DFT results

r2SCAN meta-GGA predicts that Li3Cd2RuO6 [No. 12] has a m_h* (∥ b) of 2.3 m_e, a valence-band hole effective mass at an angle of 13° to a of 5.3 m_e and a valence-band hole effective mass at an angle of 13° to the reciprocal axis c* of 16 m_e. r²SCAN+rVV10 gives C5H4N2O3S2 [No. 2] a valence-band hole effective mass at an angle of 2° to a of 0.93 m_e, a valence-band hole effective mass at an angle of 10° to c of 2.3 m_e and a hole effective mass along b* of 22 m_e. r²SCAN+rVV10 gives CsK2PdO2 [No. 58] a hole effective mass along a of 7.1 m_e, a m*_h,∥c of 12 m_e and a m_h* (∥ b) of 28 m_e. r²SCAN+rVV10 gives SrCaMgAs2 [No. 36] a m*_h,∥c of 0.20 m_e, a m_h* (∥ b) of 0.99 m_e and a hole effective mass along a of 1.3 m_e. r²SCAN+U predicts that Ag2CoPdF6 [No. 2] has a valence-band hole effective mass at an angle of 4° to a of 3.2 m_e, a valence-band hole effective mass at an angle of 19° to the reciprocal axis c* of 9.3 m_e and a m_h* (19° from b) of 20 m_e. r²SCAN+U+rVV10 gives Ca2MnBr6 [No. 12] a m_h* (∥ b) of 1.0 m_e. r2SCAN meta-GGA predicts that Li2Ge2O5 (lithium digermanate) [No. 37] has a m_h* (∥ b) of 2.4 m_e, a m*_h,∥c of 5.4 m_e and a hole effective mass along a of 18 m_e. r²SCAN+U gives Ac3Al2CrO9 [No. 164] a hole eff. mass (ab plane) of 4.0 m_e and a m*_h,∥c of 3.7 m_e. r2SCAN meta-GGA gives ThHfFe2H6 [R-3m] a hole eff. mass (ab plane) of 1.3 m_e and a m*_h,∥c of 3.1 m_e. r²SCAN+rVV10 predicts that C4H8AgN3S [No. 11] has a m_h* (∥ b) of 8.9 m_e, an effective mass of holes at an angle of 10° to [10−1] of 11 m_e and an effective mass of holes at an angle of 11° to [101] of 14 m_e. r²SCAN+U gives Co3MnO8 [No. 186] a hole eff. mass (ab plane) of 11 m_e. r²SCAN+rVV10 predicts that Ge4Te3Se [No. 13] has a valence-band hole effective mass at an angle of 14° to the reciprocal axis c* of 0.052 m_e, a valence-band hole effective mass at an angle of 14° to a of 0.074 m_e and a m_h* (∥ b) of 0.32 m_e.